With transition-state theory on rev-vdW-DF2//r2SCAN+rVV10, we obtain for the reaction OH* + Hhfac → hfac* + H2O (Hhfac = hexafluoroacetylacetone (enol)) on amorphous HfO2 with 6.7 OH per 100 Å² of surface (1.19 nm² cell, gas at 10 Pa) (remark: not checked against measurements; one patch of a glass that a learned potential made; other bonds change too) a log10[k_des(product) (s⁻¹)] at 250 °C of 1.0. With transition-state theory on optB88-vdW//r2SCAN+rVV10, we obtain for the reaction Ru(tmm)(CO)3 → Ru(tmm)(CO)2* + CO (Ru(tmm)(CO)3 = tricarbonyl(trimethylenemethane)ruthenium) at a full inhibitor layer of butanethiol (bound by BuSH + OH* → C4H9S* + H2O; 5.7 per nm²), less one molecule per cell, on model of the native oxide film on cobalt, wurtzite CoO(0001) with bridging OH at a surface density of 5.7 nm⁻² (1.40 nm² cell, gas at 10 Pa) (remark: not checked against measurements; a higher saddle may lie on the way; this method nearly closes the oxide's gap; with estimated vibrations) a lg(k/s⁻¹) for the reaction starting from the adsorbed state, 250 °C of -18.7.